First-principles data

According to rev-vdW-DF2, the loss of one H atom from adsorbed (CH3)3CNH2 to the Ir(111) surface, leaving CH3C(CH2)(CH3)NH2* and H*, at a NH precoverage of 7.8 per nm² (surface cell area 1.03 nm²) (remark: this method missed its lab check on clean surfaces' barriers; the layer has a lower arrangement that the search missed; the barrier may be too high, as the path starts above the reactants' lowest state; the layer rearranges into a higher form than its reference, and a lower one may exist; it binds differently on the clean surface) has a change in transition-state energy from the clean surface, with both energies relative to the gas of 1.94 eV.

According to r²SCAN molecular dynamics, one impact of a neutral 50 eV Ar atom on clean MgO(100) (incident along the normal, aimed at a point 0.1 Å from the highest Mg atom, on a line that passes 0.10 Å from Mg at the top and 0.09 Å from O 2.1 Å below the top, slab at 0 K, at the moment of the greatest force on the projectile) (remark: one trajectory, not a mean) has a force experienced by the projectile of 80.4 eV/Å, a distance from the impinging particle to its closest magnesium neighbor of 1.35 Å, a projectile depth d below the host's uppermost atom (d < 0 above it) of -1.08 Å and a projectile's kinetic energy of 15.59 eV.

According to r²SCAN on r²SCAN+rVV10 geometries, a surface O atom (bonded to Si, and to Si of the adsorbate; 0.1 Å above the adsorbate-free surface's top heavy atom) beside the adsorbed product of the step O-SiMe2(NMe2)* + O3 → O-SiMe(NMe2)(OOOMe)* (earlier: SiMe2(NMe2)2 binds at O-H and loses NMe2 as HNMe2) on α-cristobalite SiO2(101) with 4.9 single silanols per nm² (coverage 0.61 per nm²) (remark: the product may have lower forms) has an initial-state Bader charge of O (no core hole) of -1.63 e and a Q_Bader of O (final state, incl. core-hole charge) of -0.91 e.

According to LC-ωPBE-D3(BJ)/SMD//B3LYP-D4 with no outer waters and a literature proton hydration energy, the solution equilibrium [Ba(C2HO4)(H2O)7]^+ + H2O <=> [Ba(C2O4)(H2O)8] + H^+ (water as solvent) (ligand, in any protonation state: oxalate) (remark: the same calculation in ωB97M-V/SMD missed its lab check; the method's mean absolute error on like measurements is 4.1 log units) has a pK_a at 25 °C of 10.6.